Simulation summary

Au6AgIn3 (P21/m), neutral Au_In (next to 1 Ag and 8 Au), 40-atom cell, from the pure elements
functional: DFT (PBEsol)
defect formation energy: 0.67 eV

Mg3AuAg2 (P-3m1), neutral Ag_Au, 36-atom cell, from the pure elements
functional: PET-OMAD-S (machine-learned potential)
defect formation energy: 0.77 eV

MgAu6In (P-6m2), neutral Au vacancy (site 1 of 2), 24-atom cell, from the pure elements
functional: DFT (PBEsol)
defect formation energy: 0.57 eV

InGa4NAs4 (Cm), neutral In_Ga (site 1 of 4), 30-atom cell, from the pure elements
functional: AM05
remark: doubtful: it includes the strain energy of another functional's geometry
defect formation energy: 0.56 eV

W3VS6Se2 (Imm2), neutral Se_W (next to 6 S), 24-atom cell, from the pure elements
functional: DFT-LDA
remark: doubtful: it includes the strain energy of another functional's geometry
defect formation energy: 5.10 eV

Ba2MgAg3Zn4 (P-4m2), neutral Ag vacancy (4-fold site), 30-atom cell, from the pure elements
functional: SOGGA
remark: doubtful: it includes the strain energy of another functional's geometry
defect formation energy: 1.00 eV

Cd2HgZn3Se6 (P3m1), neutral H_i, 36-atom cell, from the pure elements
functional: MACE-MPA-0 (machine-learned potential)
defect formation energy: 1.27 eV

Ba2Cu4SnGe3 (P-4m2), neutral V_Ba, 30-atom cell, from the pure elements
functional: DFT (PBEsol)
remark: doubtful: it relaxed to a cell whose proportions differ from the given one's by over 8%
defect formation energy: 3.58 eV